DFT results

Crystal	Space group	Case	Functional	E_surf [J/m^2]
Ca2RuRhO6 (110) surface	#12	11.9 Å film	GGA-PBEsol	1.63